First-principles data

With r2SCAN+rVV10, we obtain for the reaction Si-CH3 + H2S → Si-SH + CH4 of one molecule with one Si-CH3 bond in porous low-k organosilicate glass (SiCOH) with two methyl groups per three Si atoms (simulated as Si27C18O45H54) (pre-reactive complex, one typical scissile bond (1.84 Å), attack at Si bearing 3 O and 1 C, leaving-group C attached to 3 H and 1 Si at 110°, 111° and 111° to the scissile bond) (remark: the glass is a bond-switching model) a distance from the attacked Si to the leaving C of 1.84 Å, a distance from the attacked Si to the molecule's S of 4.75 Å, a distance from the molecule's S to the transferred H of 1.34 Å and a distance from the leaving C to the transferred H of 3.52 Å.

With r2SCAN+rVV10, we obtain for the reaction Si-C + H2S → Si-SH + H-C of one molecule with one Si-C bond in a-SiOCN (11 at.% H, Si40O40N18C10H14 supercell) (at one 2.03 Å bond picked for a low transition state, with the attacked Si bonded to 1 O, 1 N and 2 C, and the leaving C to 4 Si at angles of 99°, 115° and 116° to the bond, in the product) (remark: the glass is a bond-switching model) a distance from the attacked Si to the leaving C of 3.42 Å, a distance from the attacked Si to the molecule's S of 2.18 Å, a distance from the molecule's S to the transferred H of 3.45 Å and a distance from the leaving C to the transferred H of 1.09 Å.